Hf2TiS4Se2 (Cm)
functional: r2SCAN+D3(BJ)
volume: 22 Å³/atom

Zn2SSe (Cm)
functional: MACE-MPA-0 (machine-learned potential)
volume: 22 Å³/atom